| compound | space group | case | theory | result |
|---|---|---|---|---|
| Co1 V1 | Pm-3m, #221 | - | r2SCAN+rVV10 | density of states within about 0.4 eV of the Fermi level 0.676 states/eV per atom; spin polarisation near the Fermi level 71.23 %; largest spin moment on one atom 1.539 μB |
| SrAlSiH | P3m1 | (11-20) surface, 16.8 Å film | DFT-LDA | ionization energy 4.21 eV |